Computed values

Task: estimate the hybrid DFT (HSE06) result for an O vacancy near the interface of Hf0.5Zr0.5O2/SiO2 on Si(001) (lower Si(001)/a-SiO2 interface (interface 4), 1.0 Å into the a-SiO2, site bonded to 2 Si) (remark: one site in one model; this method missed its lab check).
Answer: isotropic Si-29 hyperfine coupling constant of the atom with the largest spin density, charge state +1 -495.3 MHz

Q: What does hybrid DFT (HSE06) give for an O vacancy with added 2 H near the interface of HfO2/SiO2 on Si(001) (0.1 Å into the amorphous SiO2 from interface 1, the upper (001) face of Si against SiO2) (remark: one site in one model; the passivant doesn't stay bonded at the defect; this method missed its lab check)?
A: The isotropic Si-29 hyperfine coupling constant of the atom with the largest spin density, charge state +1 is -300.3 MHz.